DFT (r2SCAN) gives an O atom (bonded to 1 In and 2 Ga; 2.37 Å from the defect) at an O vacancy holding one H (charge -1; as H on metal; the missing O was bonded to 2 In, 1 Ga and 1 Zn; nearest metals Zn at 1.7 Å, Ga at 1.7 Å, In at 2.0 Å, In at 2.3 Å and Zn at 3.2 Å) in amorphous InGaZnO4 quenched at 3 K/ps (remark: such values missed their lab check; a learned potential made the glass; it may ionize in a larger cell; metals trap two of the electrons, and in HSE06 such forms are almost never as stable as charge +1) a ¹⁷O quadrupolar coupling constant C_Q of 3.71 MHz and an electric field gradient asymmetry parameter of 0.82. transition-state theory on r2SCAN+rVV10 predicts that the reaction O-H* + Ru(tmm)(CO)3 → O-Ru(CO)3(tmm·H)* (Ru(tmm)(CO)3 = tricarbonyl(trimethylenemethane)ruthenium) at a full inhibitor layer of (3-aminopropyl)triethoxysilane (bound by APTES + H* → SiC7H18NO2* + C2H6O; 1.4 per nm²) on OH-terminated amorphous SiO2 (4.1 OH nm⁻²) (1.45 nm² surface unit cell, gas-phase pressure of 10 Pa) (remark: not checked against measurements; an unconfirmed saddle; one patch of a glass that a learned potential made; the product can fall back, so it assumes a further step that takes 1 s; the slab has a lower form; with estimated vibrations) has a log10 of the site-normalised net rate (s⁻¹) at 150 °C, parallel reactions not considered of -18.8, a log10 of the site-normalised net rate (s⁻¹) at 250 °C, parallel reactions not considered of -17.9 and a log10 of the site-normalised net rate (s⁻¹) at 350 °C, parallel reactions not considered of -17.3.